Computed values

CrCoIr2 [Cmcm] by r²SCAN → real part of the relative permittivity at 633 nm -1.4, Im(ε) at 633 nm 51
CaLa3N [Pm-3m] by r2SCAN+rVV10 → real part of the relative permittivity at 633 nm -10, Im(ε) at 633 nm 15
Nd3NiGa10 [Pmmm] by r²SCAN → real part of the relative permittivity at 633 nm 4.6, Im(ε) at 633 nm 27
Sc4RhCu2Al [R-3m] by r²SCAN → real part of the relative permittivity at 633 nm -1.6, Im(ε) at 633 nm 13
Pt3AgP [C2/m] by r²SCAN → real part of the relative permittivity at 633 nm -2.0, Im(ε) at 633 nm 16
Ba2CuP2 [C2/m] by r2SCAN+rVV10 → real part of the relative permittivity at 633 nm 11, Im(ε) at 633 nm 9.0
Ta2NbPd8 [C2/m] by r²SCAN → real part of the relative permittivity at 633 nm 9.7, Im(ε) at 633 nm 27
Ba2RhSn2 [C2/m] by r²SCAN → real part of the relative permittivity at 633 nm 1.2, Im(ε) at 633 nm 12
La4RuIr [Cmmm] by r²SCAN → real part of the relative permittivity at 633 nm -2.6, Im(ε) at 633 nm 18
Zr5Ni [P4/mmm] by r²SCAN → real part of the relative permittivity at 633 nm -5.9, Im(ε) at 633 nm 19
La2IrIn [P4/mmm] by r²SCAN → real part of the relative permittivity at 633 nm -4.9, Im(ε) at 633 nm 15
Y3CuGa3Sn2 [P-62m] by r²SCAN → real part of the relative permittivity at 633 nm 7.8, Im(ε) at 633 nm 23